First-principles data

| formula | symmetry | functional | result |
|---|---|---|---|
| Mg-Hf-Zr-Ir compound MgHf$_{2}$ZrIr$_{4}$ | No. 166 | r2SCAN meta-GGA | imaginary dielectric function ε$_{2}$ (interband only) at 3 eV 14; imaginary dielectric function ε$_{2}$ (interband only) at 5 eV 16 |
| Pd-Cu-Au compound Pd$_{5}$Cu$_{6}$Au | No. 71 | r2SCAN meta-GGA | imaginary dielectric function ε$_{2}$ (interband only) at 0.5 eV 17; imaginary dielectric function ε$_{2}$ (interband only) at 0.75 eV 23; imaginary dielectric function ε$_{2}$ (interband only) at 1 eV 29; imaginary dielectric function ε$_{2}$ (interband only) at 1.25 eV 33; imaginary dielectric function ε$_{2}$ (interband only) at 1.5 eV 30; imaginary dielectric function ε$_{2}$ (interband only) at 2 eV 17 |
| ordered SrPd$_{2}$Sb$_{1.5}$As$_{0.5}$ | No. 115 | r2SCAN meta-GGA | imaginary dielectric function ε$_{2}$ (interband only) at 0.5 eV 86; imaginary dielectric function ε$_{2}$ (interband only) at 0.75 eV 51; imaginary dielectric function ε$_{2}$ (interband only) at 1 eV 33; imaginary dielectric function ε$_{2}$ (interband only) at 1.25 eV 25; imaginary dielectric function ε$_{2}$ (interband only) at 1.5 eV 13; imaginary dielectric function ε$_{2}$ (interband only) at 2 eV 7.5 |
| SrIrPdAl5 | Imm2 | r2SCAN meta-GGA | imaginary dielectric function ε$_{2}$ (interband only) at 0.5 eV 63; imaginary dielectric function ε$_{2}$ (interband only) at 0.75 eV 40; imaginary dielectric function ε$_{2}$ (interband only) at 1 eV 37; imaginary dielectric function ε$_{2}$ (interband only) at 1.25 eV 34; imaginary dielectric function ε$_{2}$ (interband only) at 1.5 eV 23; imaginary dielectric function ε$_{2}$ (interband only) at 2 eV 11 |
| Sc-Hf-Pd compound Sc$_{5}$HfPd$_{6}$ | No. 71 | r2SCAN meta-GGA | imaginary dielectric function ε$_{2}$ (interband only) at 0.5 eV 16; imaginary dielectric function ε$_{2}$ (interband only) at 0.75 eV 8.5; imaginary dielectric function ε$_{2}$ (interband only) at 1 eV 14; imaginary dielectric function ε$_{2}$ (interband only) at 1.25 eV 11; imaginary dielectric function ε$_{2}$ (interband only) at 1.5 eV 7.5; imaginary dielectric function ε$_{2}$ (interband only) at 2 eV 5.2 |
| Ag$_{4}$SeF$_{2}$ | No. 43 | r2SCAN meta-GGA | imaginary dielectric function ε$_{2}$ (interband only) at 3 eV 2.4; imaginary dielectric function ε$_{2}$ (interband only) at 5 eV 5.4 |
| Nb-Ru-Ir compound Nb$_{5}$RuIr$_{4}$ | No. 123 | r2SCAN meta-GGA | imaginary dielectric function ε$_{2}$ (interband only) at 0.5 eV 75; imaginary dielectric function ε$_{2}$ (interband only) at 0.75 eV 34; imaginary dielectric function ε$_{2}$ (interband only) at 1 eV 17; imaginary dielectric function ε$_{2}$ (interband only) at 1.25 eV 9.9; imaginary dielectric function ε$_{2}$ (interband only) at 1.5 eV 9.8; imaginary dielectric function ε$_{2}$ (interband only) at 2 eV 26 |
| VNiIr6 | Fmmm | r2SCAN meta-GGA | imaginary dielectric function ε$_{2}$ (interband only) at 0.5 eV 169; imaginary dielectric function ε$_{2}$ (interband only) at 0.75 eV 123; imaginary dielectric function ε$_{2}$ (interband only) at 1 eV 92; imaginary dielectric function ε$_{2}$ (interband only) at 1.25 eV 65; imaginary dielectric function ε$_{2}$ (interband only) at 1.5 eV 53; imaginary dielectric function ε$_{2}$ (interband only) at 2 eV 44 |
| NiZn2 | Cmcm | r2SCAN meta-GGA | imaginary dielectric function ε$_{2}$ (interband only) at 3 eV 14; imaginary dielectric function ε$_{2}$ (interband only) at 5 eV 7.4 |
| BaCePt2As2 | P-3m1 | r2SCAN meta-GGA | imaginary dielectric function ε$_{2}$ (interband only) at 0.5 eV 21; imaginary dielectric function ε$_{2}$ (interband only) at 0.75 eV 18; imaginary dielectric function ε$_{2}$ (interband only) at 1 eV 20; imaginary dielectric function ε$_{2}$ (interband only) at 1.25 eV 18; imaginary dielectric function ε$_{2}$ (interband only) at 1.5 eV 18; imaginary dielectric function ε$_{2}$ (interband only) at 2 eV 11 |
| Hf$_{5}$CN$_{4}$ | No. 166 | r2SCAN meta-GGA | imaginary dielectric function ε$_{2}$ (interband only) at 3 eV 2.0; imaginary dielectric function ε$_{2}$ (interband only) at 5 eV 5.1 |
| TiZn$_{2}$ Laves phase | - | r2SCAN meta-GGA | imaginary dielectric function ε$_{2}$ (interband only) at 3 eV 10; imaginary dielectric function ε$_{2}$ (interband only) at 5 eV 12 |
| Mg$_{2}$TiRh$_{5}$B$_{2}$ (magnesium titanium rhodium boride) | No. 127 | r2SCAN meta-GGA | imaginary dielectric function ε$_{2}$ (interband only) at 0.5 eV 86; imaginary dielectric function ε$_{2}$ (interband only) at 0.75 eV 43; imaginary dielectric function ε$_{2}$ (interband only) at 1 eV 24; imaginary dielectric function ε$_{2}$ (interband only) at 1.25 eV 20; imaginary dielectric function ε$_{2}$ (interband only) at 1.5 eV 18; imaginary dielectric function ε$_{2}$ (interband only) at 2 eV 17 |
| Y-Mg-Ir compound Y$_{4}$Mg$_{3}$Ir$_{2}$ | No. 10 | r2SCAN meta-GGA | imaginary dielectric function ε$_{2}$ (interband only) at 0.5 eV 75; imaginary dielectric function ε$_{2}$ (interband only) at 0.75 eV 52; imaginary dielectric function ε$_{2}$ (interband only) at 1 eV 30; imaginary dielectric function ε$_{2}$ (interband only) at 1.25 eV 23; imaginary dielectric function ε$_{2}$ (interband only) at 1.5 eV 20; imaginary dielectric function ε$_{2}$ (interband only) at 2 eV 17 |
| Ga$_{4}$As$_{3}$N | No. 215 | r2SCAN meta-GGA | imaginary dielectric function ε$_{2}$ (interband only) at 0.5 eV 4.2; imaginary dielectric function ε$_{2}$ (interband only) at 0.75 eV 3.1; imaginary dielectric function ε$_{2}$ (interband only) at 1 eV 2.6; imaginary dielectric function ε$_{2}$ (interband only) at 1.25 eV 2.6; imaginary dielectric function ε$_{2}$ (interband only) at 1.5 eV 2.9; imaginary dielectric function ε$_{2}$ (interband only) at 2 eV 2.8 |
| AuZn2 | Cmcm | r2SCAN meta-GGA | imaginary dielectric function ε$_{2}$ (interband only) at 0.5 eV 50; imaginary dielectric function ε$_{2}$ (interband only) at 0.75 eV 32; imaginary dielectric function ε$_{2}$ (interband only) at 1 eV 29; imaginary dielectric function ε$_{2}$ (interband only) at 1.25 eV 29; imaginary dielectric function ε$_{2}$ (interband only) at 1.5 eV 25; imaginary dielectric function ε$_{2}$ (interband only) at 2 eV 19 |